With PBEsol, we obtain for the (001) surface of CoCuTe4 [P21/c] (12.7 Å film) an average nearest-neighbor distance of 2.522 Å, a slab thickness d between the centres of the outermost atoms of 11.24 Å and a shortest interatomic distance of 2.432 Å.
Calculations on boron incorporated on the carbon sublattice (BC) (site 2 of 2) in trigonal Zr₂CN [No. 164] (site fraction 1/9) with LAK yield a D(E) averaged from about 0.4 eV below to about 0.4 eV above EF of 0.214 states/eV per atom.
Calculations on a neutral vacant sulfur site (VS) (next to 2 Mo and 1 Nb) in a sheet of ReMoNbS₆ (27 atoms per supercell, pure elements as reference) with PET-OMAD-S (machine-learned potential) yield a formation enthalpy of 2.8 eV.
Calculations on gold incorporated on the nickel sublattice (AuNi) (site 1 of 2) in rhombohedral TiHfNi₂O₆ [No. 146] (site fraction 1/8) with PBEsol yield a substitution energy of 3.1 eV.
With PBE, we obtain for rhombohedral WSnNa₂O₆ [No. 148] a theoretical largest gap near EF of 2.923 eV and a theoretical highest occupied to lowest unoccupied eigenvalue gap of 2.923 eV.
With PBE, we obtain for cubic MgCaGe [No. 216] a V/N of 26 A^3/atom.
With LDA, we obtain for magnesium incorporated on the scandium sublattice (MgSc) in MgCu2-type Al₂Sc (site fraction 1/8) (remark: doubtful: it includes the strain energy of another functional's geometry) a substitution energy of 1.4 eV.
With PET-MAD-S 1.6+D3(BJ) (machine-learned potential), we obtain for a sheet of Sn4S4Te3Se [P3m1] (2 layers) a cleavage energy of 0.3 J/m2.
With PBEsol, we obtain for neutral tellurium on the platinum site (TePt) in trigonal PtPdTe₂ [No. 164] (calculated in a cell of 36 atoms) an average outward displacement of the defect's nearest neighbors of 0.152 Å and a maximum host-atom displacement of 0.219 Å.
With r2SCAN+D4, we obtain for the (1 0 0) facet of tetragonal CaN₂ [No. 139] (5.3 Å thick film) a D(E) averaged from about 0.2 eV below to about 0.2 eV above EF of 0.603 states/eV per atom.
Calculations on a neutral vacant oxygen site (VO) (6-fold site) in orthorhombic Zr₂PbBaO₆ [No. 38] (calculated in a cell of 30 atoms) with LDA (remark: doubtful) yield a theoretical highest occupied to lowest unoccupied eigenvalue gap of 0.176 eV.
With PBE, we obtain for arsenic incorporated on the tin sublattice (AsSn) (next to 3 Ge and 1 Si) in trigonal Sn₂Ge₅Si [No. 156] (site fraction 1/8) (remark: doubtful: it includes the strain energy of another functional's geometry) a substitution energy of 0.2 eV.
With MACE-MPA-0 (machine-learned potential), we obtain for GePbSi2C3Sn [Pm] a V/N of 16 A^3/atom.
With PBE, we obtain for neutral antimony on the aluminum site (SbAl) in trigonal AlInNSb [No. 156] (36 atoms per supercell, pure elements as reference) (remark: doubtful: it includes the strain energy of another functional's geometry) a formation enthalpy of 2.5 eV.
With LDA, we obtain for the (0 0 1) facet of cubic MnS [No. 225] (7.4 Å thick film) (remark: not the ground state) a theoretical band gap of 0.0 eV.
Calculations on Ga substituting for Ge in Pd4Al3Ge [R3] (1 in 4) with PBEsol yield an a-axis length of 6.891 Å, a lattice parameter c of 8.402 Å, a mean dopant-site bond length (CN = 7) of 2.615 Å and a ΔV/V (per-atom volumes) of -0.267 %.
Calculations on a neutral vacant fluorine site (VF) (4-fold site) in orthorhombic CdMgF₄ [No. 65] (+1.5% equibiaxial strain parallel to (010) ({110} of the underlying tetragonal lattice), 24-atom simulation cell, pure elements as reservoirs) with PBEsol yield a formation enthalpy of 5.2 eV.
Calculations on a neutral vacant cadmium site (VCd) in cubic ZnCd₃S₄ [No. 215] (calculated in a cell of 32 atoms) with r2SCAN (remark: doubtful: the moment doesn't fit the electron count, so bands are partly filled on this k-mesh) yield a total spin magnetic moment of the cell of 0.898 μ_B and a max. atomic spin moment ms of 0.114 μ_B.
Calculations on the (0 0 1) facet of rock-salt MgS [No. 225] (7.8 Å thick film) with PBEsol yield a theoretical direct gap Eg,dir of 3.089 eV.
Calculations on a neutral vacant zinc site (VZn) (site 4 of 4) in monoclinic Zn₄HgTe₅ [No. 8] (30 atoms per supercell, pure elements as reference) with vdW-DF (remark: doubtful: it includes the strain energy of another functional's geometry) yield a formation enthalpy of 1.6 eV.
With HSE06@PBE, we obtain for pyrite-type HAlO₂ a theoretical direct gap Eg,dir of 7.287 eV.
Calculations on the (101̄1) facet of rhombohedral AgAu₄ [No. 166] (9.9 Å thick film) with EAM (force field) yield a specific surface energy of 1.1 J/m2.
With PBE+D3(BJ), we obtain for monoclinic MoRe₃Te₈ [No. 6] a V/N of 24 A^3/atom.
With PBE+D3, we obtain for the (112̄0) facet of trigonal Al₃P₂As [No. 156] (5.9 Å thick film) an electron affinity χ of 5.0 eV.